PtI3Cl (P-1) | r2SCAN+rVV10 | calculated bandgap 0.92 eV
Cr$_5$Li$_{13}$O$_{18}$ (Fdd2, No. 43) | r2SCAN+U+rVV10 | formation enthalpy -2.13 eV/atom